Calculated properties

According to rev-vdW-DF2, splitting of CHCHCCHCHC* into co-products CHCCHCHC* and CH* on the (111) face of platinum has a breaking C–C bond length in the transition state of 1.96 Å, an imaginary frequency of the transition state (magnitude, rigid slab) of 428 1/cm, a transition-state net Bader charge of the adsorbate of -0.30 e and a ZPE correction to E<sub>a</sub>,fwd of -0.08 eV.